Formula	Space group	Functional	Mixing energy relative to CrRh6Pd and CrIr6Pd in the P4/mmm structure [meV per atom]
CrIr4Rh2Pd	P-4m2	PET-OMat-S (machine-learned potential)	-12.47